Simulation summary

reduced-density amorphous InGaZnO₄ (ρ = 5.53 g cm⁻³), O atom (bonded to 1 In and 2 Ga; 3.03 Å from the defect) at an O vacancy (charge 0; the missing O was bonded to 2 In and 2 Zn; nearest metals In at 1.6 Å, In at 1.9 Å, Zn at 2.4 Å, Zn at 3.1 Å and Ga at 3.6 Å) / r²SCAN (remark: not checked against measurements; a learned potential made the glass; with the core hole its sign may differ) / initial-state O 1s core-level binding energy shift relative to the O average in the defect-free film: 0.34 eV / O 1s BE shift (initial state only, same atom, defective minus pristine): -0.18 eV
amorphous In-Ga-Zn oxide (In:Ga:Zn = 3:1:1), O atom (bonded to 3 In and 1 Ga; 2.95 Å from the defect) at interstitial H (charge -1; as H on metal; nearest metals In at 1.8 Å, In at 2.2 Å, Ga at 2.6 Å, In at 2.8 Å and In at 3.4 Å) / r²SCAN (remark: not checked against measurements; a learned potential made the glass; usually not the lowest form at this charge; includes a lasting rearrangement of the glass; without the cell's charged background, about 0.2 eV higher per unit of positive charge; with the core hole its sign may differ) / initial-state O 1s core-level binding energy shift relative to the O average in the defect-free film: 0.07 eV / O 1s BE shift (initial state only, same atom, defective minus pristine): -0.05 eV
amorphous InGaO_x (In/Ga = 3/1), O atom (bonded to 4 In; to 3 In without the defect; 3.67 Å from the defect) at an O vacancy holding one H (charge -1; as H on metal; the missing O was bonded to 1 In and 2 Ga; nearest metals Ga at 1.8 Å, In at 2.0 Å, Ga at 2.7 Å, Ga at 3.0 Å and Ga at 3.5 Å) / r²SCAN (remark: not checked against measurements; a learned potential made the glass; it may ionize in a larger cell; metals trap two of the electrons, and in HSE06 such forms are almost never as stable as charge +1; without the cell's charged background, about 0.2 eV higher per unit of positive charge; with the core hole its sign may differ) / initial-state O 1s core-level binding energy shift relative to the O average in the defect-free film: -0.50 eV / O 1s BE shift (initial state only, same atom, defective minus pristine): -0.09 eV
amorphous InGaZnO_x (In/Ga/Zn molar ratio 5/1/3), O atom (bonded to 2 In, 1 Ga and 1 Zn; 3.07 Å from the defect) at an O vacancy holding one H (charge -1; as H on metal; the missing O was bonded to 2 In, 1 Ga and 1 Zn; nearest metals In at 1.8 Å, In at 1.9 Å, In at 2.7 Å, In at 3.3 Å and Ga at 3.6 Å) / r²SCAN (remark: not checked against measurements; a learned potential made the glass; it may ionize in a larger cell; metals trap two of the electrons, and in HSE06 such forms are almost never as stable as charge +1; without the cell's charged background, about 0.2 eV higher per unit of positive charge; with the core hole its sign may differ) / initial-state O 1s core-level binding energy shift relative to the O average in the defect-free film: -0.05 eV / O 1s BE shift (initial state only, same atom, defective minus pristine): -0.07 eV
amorphous InZnO_x (In/Zn = 1/5), O atom (bonded to 1 In and 3 Zn; 3.11 Å from the defect) at an O vacancy holding one H (charge +1; as H on metal; the missing O was bonded to 1 In and 3 Zn; nearest metals Zn at 1.9 Å, Zn at 2.0 Å, In at 2.4 Å, Zn at 2.8 Å and Zn at 3.1 Å) / r²SCAN (remark: not checked against measurements; a learned potential made the glass; without the cell's charged background, about 0.2 eV higher per unit of positive charge; with the core hole its sign may differ) / initial-state O 1s core-level binding energy shift relative to the O average in the defect-free film: 0.53 eV / O 1s BE shift (initial state only, same atom, defective minus pristine): 0.02 eV
amorphous In-Ga-Zn oxide (In:Ga:Zn = 4:1:1), O atom (bonded to 4 In; 2.69 Å from the defect) at an O vacancy (charge +2; the missing O was bonded to 4 In; nearest metals In at 2.3 Å, In at 2.3 Å, In at 2.5 Å, In at 2.6 Å and Ga at 3.7 Å) / r²SCAN (remark: not checked against measurements; a learned potential made the glass; without the cell's charged background, about 0.2 eV higher per unit of positive charge; with the core hole its sign may differ) / initial-state O 1s core-level binding energy shift relative to the O average in the defect-free film: 0.13 eV / O 1s BE shift (initial state only, same atom, defective minus pristine): 0.56 eV
amorphous InZnO_x (In/Zn = 1/3), O atom (bonded to 1 In and 3 Zn; 3.83 Å from the defect) at an O vacancy (charge +2; the missing O was bonded to 1 In and 3 Zn; nearest metals Zn at 2.0 Å, Zn at 2.3 Å, In at 2.6 Å, Zn at 2.7 Å and Zn at 3.3 Å) / r²SCAN (remark: not checked against measurements; a learned potential made the glass; without the cell's charged background, about 0.2 eV higher per unit of positive charge; with the core hole its sign may differ) / initial-state O 1s core-level binding energy shift relative to the O average in the defect-free film: 0.13 eV / O 1s BE shift (initial state only, same atom, defective minus pristine): -0.05 eV
amorphous InGaZnO_x (In/Ga/Zn molar ratio 2/1/3), O atom (bonded to 3 In and 1 Zn; to 2 In and 2 Zn without the defect; 3.05 Å from the defect) at interstitial H (charge +1; as a hydroxyl; nearest metals Zn at 2.5 Å, In at 2.7 Å, In at 2.7 Å, In at 2.7 Å and Zn at 2.9 Å) / r²SCAN (remark: not checked against measurements; a learned potential made the glass; includes a lasting rearrangement of the glass; without the cell's charged background, about 0.2 eV higher per unit of positive charge; with the core hole its sign may differ) / initial-state O 1s core-level binding energy shift relative to the O average in the defect-free film: -0.36 eV / O 1s BE shift (initial state only, same atom, defective minus pristine): 0.00 eV
amorphous InGaZnO_x (In/Ga/Zn molar ratio 2/3/1), O atom (bonded to 2 Ga and 1 Zn; 3.95 Å from the defect) at interstitial H (charge -1; as H on metal; nearest metals Ga at 1.6 Å, Zn at 1.7 Å, Ga at 2.5 Å, Ga at 3.0 Å and In at 3.0 Å) / r²SCAN (remark: not checked against measurements; a learned potential made the glass; usually not the lowest form at this charge; includes a lasting rearrangement of the glass; without the cell's charged background, about 0.2 eV higher per unit of positive charge; with the core hole its sign may differ) / initial-state O 1s core-level binding energy shift relative to the O average in the defect-free film: -0.23 eV / O 1s BE shift (initial state only, same atom, defective minus pristine): -0.10 eV
amorphous InGaZnO_x (In/Ga/Zn molar ratio 5/1/6), O atom (bonded to 2 In and 1 Zn; 2.47 Å from the defect) at an O vacancy holding two H (charge +2; as one H on metal and a hydroxyl; the missing O was bonded to 3 In; nearest metals In at 2.0 Å, In at 2.3 Å, In at 2.6 Å, In at 2.9 Å and In at 3.3 Å) / r²SCAN (remark: not checked against measurements; a learned potential made the glass; without the cell's charged background, about 0.2 eV higher per unit of positive charge; with the core hole its sign may differ) / initial-state O 1s core-level binding energy shift relative to the O average in the defect-free film: -0.23 eV / O 1s BE shift (initial state only, same atom, defective minus pristine): 0.24 eV
amorphous InZnO_x (In/Zn = 1/2), O atom (bonded to 3 In and 1 Zn; 2.63 Å from the defect) at interstitial H (charge +1; as a hydroxyl; nearest metals Zn at 2.5 Å, In at 2.5 Å, In at 2.7 Å, In at 2.7 Å and In at 2.8 Å) / r²SCAN (remark: not checked against measurements; a learned potential made the glass; without the cell's charged background, about 0.2 eV higher per unit of positive charge; with the core hole its sign may differ) / initial-state O 1s core-level binding energy shift relative to the O average in the defect-free film: 0.65 eV / O 1s BE shift (initial state only, same atom, defective minus pristine): 0.26 eV
amorphous InGaZnO_x (In/Ga/Zn molar ratio 4/2/3), O atom (bonded to 2 In and 1 Ga; 3.00 Å from the defect) at interstitial H (charge +1; as a hydroxyl; nearest metals In at 2.7 Å, Ga at 2.7 Å, In at 2.8 Å, In at 2.8 Å and Ga at 3.2 Å) / r²SCAN (remark: not checked against measurements; a learned potential made the glass; without the cell's charged background, about 0.2 eV higher per unit of positive charge; with the core hole its sign may differ) / initial-state O 1s core-level binding energy shift relative to the O average in the defect-free film: 0.19 eV / O 1s BE shift (initial state only, same atom, defective minus pristine): 0.04 eV
amorphous In-Ga oxide (In:Ga = 2:1), O atom (bonded to 2 In and 1 Ga; 3.45 Å from the defect) at interstitial H (charge -1; as a hydroxyl; nearest metals Ga at 2.3 Å, In at 2.6 Å, Ga at 2.7 Å, In at 3.0 Å and Ga at 3.5 Å) / r²SCAN (remark: not checked against measurements; a learned potential made the glass; it may ionize in a larger cell; metals trap two of the electrons, and in HSE06 such forms are almost never as stable as charge +1; includes a lasting rearrangement of the glass; without the cell's charged background, about 0.2 eV higher per unit of positive charge; with the core hole its sign may differ) / initial-state O 1s core-level binding energy shift relative to the O average in the defect-free film: -0.44 eV / O 1s BE shift (initial state only, same atom, defective minus pristine): -0.01 eV
amorphous InGaZnO_x (In/Ga/Zn molar ratio 2/2/1), O atom (bonded to 1 In, 1 Ga and 2 Zn; 3.01 Å from the defect) at interstitial H (charge -1; as H on metal; nearest metals Zn at 1.6 Å, In at 2.3 Å, In at 2.6 Å, Ga at 3.4 Å and In at 3.6 Å) / r²SCAN (remark: not checked against measurements; a learned potential made the glass; usually not the lowest form at this charge; without the cell's charged background, about 0.2 eV higher per unit of positive charge; with the core hole its sign may differ) / initial-state O 1s core-level binding energy shift relative to the O average in the defect-free film: 0.44 eV / O 1s BE shift (initial state only, same atom, defective minus pristine): 0.20 eV
amorphous In-Ga-Zn oxide (In:Ga:Zn = 3:2:1), O atom (bonded to 3 In and 1 Zn; 3.08 Å from the defect) at interstitial H (charge -1; as a hydroxyl; nearest metals Ga at 2.3 Å, Zn at 2.5 Å, Ga at 2.6 Å, In at 2.8 Å and In at 2.8 Å) / r²SCAN (remark: not checked against measurements; a learned potential made the glass; metals trap two of the electrons, and in HSE06 such forms are almost never as stable as charge +1; includes a lasting rearrangement of the glass; without the cell's charged background, about 0.2 eV higher per unit of positive charge; with the core hole its sign may differ) / initial-state O 1s core-level binding energy shift relative to the O average in the defect-free film: 0.09 eV / O 1s BE shift (initial state only, same atom, defective minus pristine): -0.37 eV
amorphous GaZnO_x (Ga/Zn = 1/5), O atom (bonded to 1 Ga and 2 Zn; 2.99 Å from the defect) at an O vacancy holding two H (charge 0; as two H on metals; the missing O was bonded to 4 Zn; nearest metals Zn at 1.7 Å, Zn at 1.8 Å, Zn at 2.8 Å, Zn at 2.9 Å and Zn at 3.7 Å) / r²SCAN (remark: not checked against measurements; a learned potential made the glass; with the core hole its sign may differ) / initial-state O 1s core-level binding energy shift relative to the O average in the defect-free film: -0.47 eV / O 1s BE shift (initial state only, same atom, defective minus pristine): -0.08 eV